First-principles data

PET-MAD, by classical dynamics gives disodium sulfide (Na2S) in #62 (element: Na, temperature: 600, vacancies: 2) (remark: the mean slope of a curved Arrhenius plot) an Ea for Na diffusion (2% Na-site vacancies, uMLIP-MD) of 0.18 eV.